DFT results

AgZn2GaS4 (Aem2, orthorhombic); r²SCAN-L (remark: doubtful); direction-averaged hole mass m_h (harmonic mean) 0.989 m_e
monoclinic HfO2 (P2_1/c, monoclinic), sheared by +3% between the [010] and [001] axes; r2SCAN meta-GGA (remark: doubtful); direction-averaged hole mass m_h (harmonic mean) 2.579 m_e
C6H8As2 (P2_1/c, monoclinic), P = 2 GPa; rVV10; m_e* 0.42 m_e
Hf2Ir3Ni3 (Pmmm, orthorhombic), +1.5% biaxial (010) strain at constant perpendicular cell length; r2SCAN meta-GGA; electronic density of states near the Fermi level (within about 0.2 eV) 0.843 states/eV per atom; E_strained − E_unstrained 10.10 meV atom⁻¹; half-trace of the in-plane stress tensor (compression negative) 7.549 GPa
Cr2GaC MAX phase; vdW-DF-cx; theoretical E_g 0.00 eV; vs experimental value: band gap 0 eV (Cr2AlC type, a metal, no gap)
NpAsTe (P4/nmm, tetragonal); DFT-LDA; net magnetic moment μ 1.18 μB/atom
anatase TiO2, sheared by +2.25% between the [001] and [100] axes; DD-RSH-CAM; theoretical E_g 4.60 eV; vs experimental value: unstrained TiO2 (anatase, I41/amd): band gap 3.2 eV (bulk value)
AgHSe (Cc, monoclinic); DFT (PBEsol); direction-averaged hole mass m_h (harmonic mean) 0.217 m_e; median energy of optical transitions 3.795 eV
Cs2Rb2HgSb2 (R-3m, rhombohedral), (0001) biaxial strain, ε = -1%; PBEsol+D3; direction-averaged hole mass m_h (harmonic mean) 1.155 m_e
orthorhombic perovskite YScO3; evGW0@r²SCAN; optical absorption threshold at 10 per micron 7.568 eV; R(589 nm) 10.23 %; refractive index n (λ = 589 nm) 1.940; k (589 nm) 0.000; refractive index n (λ = 193 nm) 2.293; k (193 nm) 0.000
Cs2NiF6 (Fm-3m, cubic); DFT (PBEsol); m_e* 4.42 m_e
B4P3As (P3m1); r²SCANh; theoretical E_g 1.63 eV
Zr3Ga4 (Immm), +1% biaxial strain in the (001) plane; DFT (PBEsol); volume per atom 18.6 Å³ per atom
SrMoO3 (Imma, orthorhombic), (001) biaxial strain, ε = -1.6%; PBEsol+DMFT; largest lasting magnetic moment of any d shell in the paramagnetic regime 0.486 μB; maximum equal-time d-shell moment 1.760 μB; quasiparticle mass enhancement factor m*/m_b 1.490
Ag3CuY4Te8 (P-4); HSE06 hybrid DFT; theoretical minimum direct energy gap 2.520 eV
Hf4Fe4Cu2Rh2AlIn3 (Fmm2, orthorhombic), (001) biaxial strain, ε = +1%; r2SCAN meta-GGA (remark: doubtful); largest atomic spin magnetic moment 2.208 μB; E_strained − E_unstrained 2.099 meV atom⁻¹; half-trace of the in-plane stress tensor (compression negative) 2.059 GPa
MgFePd6 (P4/mmm); PET-OMat-S (machine-learned potential); volume per atom 15.1 Å³ per atom
Ag4PbBi (F-43m, cubic); DFT (PBEsol); bulk modulus 84 GPa
Fe2Co3Ga (C2/m); DFT (PBEsol); net magnetic moment μ 1.58 μB/atom
2H-LiTaSe2; optB88-vdW; direction-averaged hole mass m_h (harmonic mean) 0.777 m_e; Hill-averaged shear modulus G_H 50.25 GPa; Hill Young's modulus E_H 122.6 GPa; elastic constant C11 159.0 GPa; elastic constant C12 41.50 GPa
Zr8Cr (I4/mmm, tetragonal); DFT (PBEsol); bulk modulus 96 GPa
Sn2S3Se (C2/m), +2% biaxial strain in the (001) plane; r²SCAN+D3(BJ); lattice parameter along the a axis 16.46 Å; lattice constant b 3.778 Å; length of lattice vector c 12.49 Å; crystallographic density D_x 4.600 g cm⁻³; average nearest-neighbor distance 2.582 Å; shortest Sn–neighbor distance in the first coordination shell 2.542 Å
ZrTaNb (P3m1), -1.2% biaxial strain in the (0001) plane; WC; R(589 nm) 56.10 %; refractive index n (λ = 589 nm) 2.465; k (589 nm) 3.233; refractive index n (λ = 193 nm) 0.850; k (193 nm) 2.637
Ni12AlP3 (P4/mmm, tetragonal); HSE06 hybrid DFT; volume per atom 10.4 Å³ per atom
Na2MoF6 (P-31m, trigonal), (10-10) biaxial strain, ε = -0.75%; r2SCAN meta-GGA; volume per atom 13.2 Å³ per atom
Ag2CuPS4 (Ama2); MACE-MPA-0 (machine-learned potential); Hill-averaged shear modulus G_H 15.42 GPa; Hill Young's modulus E_H 42.28 GPa; largest normal-mode wavenumber at the simulation cell's Brillouin-zone center 479.4 cm^-1; E − E(I-4 ordering) 13.03 meV atom⁻¹; Poisson's ratio from the Hill-averaged bulk and shear moduli 0.371; polycrystalline longitudinal sound velocity 4.117 km/s
CrV3P4 (Pm, monoclinic); HSE06 hybrid DFT; theoretical E_g 0.00 eV
Pd4CoCu3O8 (R-3m, rhombohedral); CHGNet 0.3.0 (machine-learned potential); volume per atom 11.4 Å³ per atom
Mg4NiSTe4 (I-4, tetragonal); mBEEF; electronic density of states near the Fermi level (within about 0.2 eV) 0.427 states/eV per atom; spin polarization around the Fermi energy -99.88 %; largest atomic spin magnetic moment 1.249 μB
NbCr4Mo2 (R-3m); r2SCAN meta-GGA; crystallographic density D_x 8.624 g cm⁻³; average nearest-neighbor distance 2.521 Å; lattice parameter along the a axis 4.253 Å; length of lattice vector c 18.17 Å; mean bond length between the Nb site and its 8 nearest neighbours 2.635 Å
Cu3BiS4 (P-43m, cubic); MACE-MPA-0 (machine-learned potential); bulk modulus 59 GPa
Mo2Au (I4/mmm, tetragonal), P = 10 GPa; r2SCAN meta-GGA; electronic density of states near the Fermi level (within about 0.2 eV) 0.648 states/eV per atom; average Fermi velocity 5.933 10⁵ m/s